Computed values

## bare Cu(111) surface, surface Cu atom (bonded to H and 9 Cu, and to Ge of the adsorbate; 0.1 Å above the adsorbate-free surface's top heavy atom) beside reacted GeH4 (split into GeH3 (on Cu) and H (on Cu)), coverage = 1.14/nm2
RPBE ΔSCF on r2SCAN+rVV10 geometries results
remark: its lab check passed, but had no case like this; other products may be lower
Cu 2p3/2 core-level binding energy relative to E$_F$ (calibrated against one experimental peak): 932.89 eV
ΔE$_B$(Cu 2p3/2) relative to the substrate line: 0.08 eV